According to PBEsol, a Mo_i center in zinc-blende BAs (zero net charge) (remark: from a small supercell, whose images affect the defect strongly; the force constants are rough) has a Mo self-force constant (same in all directions) of 27.0 eV/Å².